Simulation summary

ordered Sr0.5Ca0.5TaO3 [I-42m], P = 12 GPa by vdW-DF -> N(E) within ~0.2 eV of E_F 0.279 states/eV per atom
LiReSbBi [I4/mmm] by GGA-PBEsol -> magnetic moment per atom 0.04 μB per atom
Bi2Te2S [R-3m], +3.6% biaxial strain in the (0001) plane by PET-OMAD-S+D3(BJ) (machine-learned potential) (remark: without LO-TO splitting) -> maximum zone-center phonon frequency (no LO-TO splitting) 193 cm-1
Ti6GaPb [P-6m2] by PET-OMat-S (machine-learned potential) -> isotropic shear modulus μ (Hill approximation) 35.00 GPa, Young's modulus (Voigt–Reuss–Hill average) 95.09 GPa, c11 153.7 GPa, c12 108.8 GPa, c13 72.84 GPa, c33 192.8 GPa
ordered MgGe0.5Si0.5O3 [R3], R3 ordered phase, 75% dissimilar pairs by MACE-MPA-0 (machine-learned potential) -> volume per atom 9.5 Å3/atom
GeSi3C3Sn [C2], +1.5% (001) biaxial strain by GGA-PBEsol -> unit-cell edge length a 10.79 Å, b 4.861 Å, c-axis lattice parameter 9.511 Å, volumetric mass density 4.590 g/cm3, average distance from each atom to its closest neighbor 2.000 Å, minimum first-shell distance around Sn 2.197 Å
Sc2YAl2N5 [C2/m] by mBJ -> electron effective mass m* 0.44 m0
ordered Hf0.5Zr0.5C [P4/mmm], lattice fixed to that of HfTiC2 by PET-MAD-S 1.6 (machine-learned potential) -> c44 170.8 GPa, Voigt-Reuss-Hill Poisson ratio ν_VRH 0.234, longitudinal wave speed c_L in a polycrystal 7.582 km s⁻¹, S-wave velocity of the polycrystalline material 4.466 km s⁻¹, Debye temperature Θ_D from the average sound velocity 654.1 K
ordered Sn0.4Ge0.6Te [Cm], +1.6% (001) biaxial strain by GGA-PBE -> volume per atom 30.1 Å3/atom
SrMg2Tl [P4/mmm] by GGA-PBEsol -> lowest optical-branch frequency at the BZ center (negative for an imaginary mode) 66.65 cm-1
HfNbAlC [P-6m2] by r²SCAN -> volumetric mass density 8.320 g/cm3, average distance from each atom to its closest neighbor 2.390 Å, unit-cell edge length a 3.185 Å, c-axis lattice parameter 28.21 Å
GaBP2 [P-4m2], P = 15 GPa by GGA-PBE -> volume per atom 14.5 Å3/atom
NaGe (sodium germanide) [Fd-3m] by GGA-PBE -> volume per atom 22.1 Å3/atom
Sb2SeTe2, sheet, -1% uniaxial strain along a shortest lattice vector by GGA-PBEsol -> theoretical E_gap 0.80 eV
PdPtSeTe [Pmm2] by SevenNet-0 (machine-learned potential) -> bulk modulus B_0 86 GPa
wurtzite InSb [P63mc], -1% biaxial strain in the (0001) plane by AM05 -> strain energy E_s 2.009 meV atom⁻¹, half-trace of the in-plane stress tensor (compression negative) -0.924 GPa